With hybrid DFT (HSE06), we obtain for a sheet of CdCoBr4 a maximum local spin moment of 2.687 μB. Calculations on a (100)-oriented HfNi₂Si₂ surface [I4/mmm] (7.4 Å thick layer) with revPBE yield a computed band gap of 0.00 eV. Calculations on a neutral selenium vacancy (V_Se) in Pb₄S₃Se [R-3m] (relative to the pure elements, supercell of 32 atoms) with DFT (PBE) yield an E_form of 2.26 eV. With DFT (PBEsol), we obtain for a neutral tin vacancy (V_Sn) (site 2 of 2) in CSn [P6₃mc] (biaxially strained by +0.8% in the (0001) plane, supercell of 32 atoms, tin-rich) an E_form of 6.21 eV. Calculations on a (100)-oriented As₂W surface [C2/m] (8.0 Å thick layer) with DFT (r2SCAN) (remark: doubtful: it includes the strain energy of another functional's geometry) yield a surface energy σ of 1.26 J m-2. Calculations on a (11-20)-oriented AgCo surface [P-6m2] (8.0 Å thick layer) with DFT (r2SCAN) yield an E_vac − EF of 4.16 eV. With DFT (PBE), we obtain for Ga substituting for Al (site 2 of 2) in NbNiAl2 [I-4m2] (1 in 18) a density of states N(E) averaged over approximately EF ± 0.4 eV of 0.797 states/eV per atom. With hybrid DFT (HSE06), we obtain for a 2D form of Br₃Ge₂I (remark: doubtful: it includes the strain energy of another functional's geometry) a ΔE_mix vs. isostructural 2D GeI₂ and 2D GeBr₂ of 3.317 meV atom⁻¹. Calculations on a (010)-oriented Cd₂SeTe₂Zn surface [Imm2] (8.7 Å thick layer) with PBE0@PBE yield a computed band gap of 2.69 eV. With DFT (r2SCAN), we obtain for AlInN₂ [P-4m2] a volume of 12.8 Å³/atom. With DFT (PBE), we obtain for Al₂Ga [I4/mmm] a volume of 17.2 Å³/atom. Calculations on the (010) surface of TiSi [Cmmm] (6.2 Å film) with DFT (LDA) yield an E_vac − EF of 3.83 eV. With GFN1-xTB (tight binding), we obtain for CSi [Pmm2] (at a (010) biaxial strain of +2.4%) a density of states N(E) averaged over approximately EF ± 0.4 eV of 0.194 states/eV per atom. Calculations on H₇OZr₄ [P-43m] with MACE-MPA-0 (machine-learned potential) yield a formation enthalpy of -0.94 eV per atom. Calculations on Cu3Au-type HfRh₃ with TPSS yield a density of states N(E) averaged over approximately EF ± 0.4 eV of 0.869 states/eV per atom. With DFT (PBE), we obtain for a 2D form of Bi₄Sb₂Se₆Te₃ a computed band gap of 0.88 eV. Calculations on B1 AlN with DFT (PBEsol) yield a unit-cell parameter a of 4.045 Å, a volumetric mass density of 4.114 g/cc, a ⟨dNN⟩ of 2.022 Å and an average bond length from Al to its 6 closest atoms of 2.022 Å. As measured, AlN (Fm-3m) has a = 4.043 Å (rock salt (B1)). As measured, AlN (2H, P63mc) has a density of 3.26 g/cm³. With DFT (PBEsol), we obtain for germanium-site indium (In_Ge) in ilmenite-type GeMnO₃ [R-3] (1 out of 8) a unit-cell parameter a of 5.069 Å, a lattice constant c of 14.25 Å, a mean dopant–neighbour distance over the 6 closest atoms of 2.141 Å and a volume change per atom of 1.010 %. Calculations on O₂Zr [Pca2₁] with rev-vdW-DF2 (remark: doubtful: it includes the strain energy of another functional's geometry) yield a formation enthalpy of -3.67 eV per atom. Experiment gives O2Zr (phase not stated) a formation enthalpy of -258.2 kcal/mol (298 K). Calculations on the (101) surface of CuO [P42/mmc] (7.7 Å film) with PBE+D3(BJ) yield a density of states N(E) averaged over approximately EF ± 0.2 eV of 0.695 states/eV per atom. With PET-MAD-S 1.6 (machine-learned potential), we obtain for MoN₂Zr [P-6m2] a bulk modulus B of 217 GPa. With DFT (PBEsol), we obtain for Cd₂Te₅Zn₃ [I-4m2] a unit-cell parameter a of 4.399 Å and a lattice constant c of 31.36 Å. Calculations on a neutral N vacancy in Sc3NSe3 [P-62m] (28-atom cell) with PBE+D3(BJ) yield a density of states N(E) averaged over approximately EF ± 0.4 eV of 0.352 states/eV per atom. With DFT (PBE), we obtain for phosphorus-site carbon (C_P) in wurtzite AlP [P6₃mc] (1 out of 18) a computed maximum bandgap in the neighbourhood of the Fermi energy of 1.933 eV and a computed electronic gap between occupied and empty levels of 0.000 eV. When undoped AlP (F-43m) is measured, the band gap is 2.45 eV (300 K).